First-principles data

crystal, space group, system, method, lattice constant a [Å], lattice constant c [Å], mean distance from the doped site to its 6 nearest neighbours [Å], change in volume per atom [%]
TaMoN2, P-3m1, "C substituting for N, 5.56% C", r²SCAN, 2.891, 5.770, 2.199, 0.317